Computed values

Task: estimate the GGA-PBEsol result for Mg<sub>2</sub>La<sub>2</sub>Sb<sub>2</sub>O (No. 139).
Answer: heat of formation -1.41 eV per atom

Task: estimate the PET-OMat-S (machine-learned potential) result for Pd<sub>8</sub>Ni<sub>3</sub>Pt (No. 1) (uniaxial strain ε = +1.6% along [100]).
Answer: cell volume per atom 14.4 Å³/atom